Calculated properties

| formula | space group | system | method | remark | hole mass (harmonic mean over directions) [m_e] |
|---|---|---|---|---|---|
| willemite-II Si3N4 | I-43d | +1.5% biaxial strain in the (001) plane, other dimensions held | DFT-r2SCAN | doubtful | 1.343 |